First-principles data

According to rev-vdW-DF2, W_Mo in MoSi2(110) (tetragonal, Mo/Si termination, site depth 4.6 Å) (remark: this method missed its lab check on pure metals) has an E_sub (W replacing Mo, solid W and Mo as references) of 0.44 eV.

According to BEEF-vdW on rescaled rev-vdW-DF2 geometries, Mg_Mo in the first atomic plane of stepped Mo(321) (remark: the same calculation in rev-vdW-DF2 missed its lab check on pure metals) has an E_sub (Mg replacing Mo, solid Mg and Mo as references) of -0.74 eV and an energy of the impurity at this site relative to the same kind of site 4.0 Å deep (negative means more stable here) of -1.52 eV.